Computed values

| Compound | Symmetry | Theory | Energy of formation [eV per atom] |
|---|---|---|---|
| potassium lutetium telluride (KLuTe$_{2}$) | R-3m | PET-OMAD-S+D3(BJ) (machine-learned potential) | -1.2 |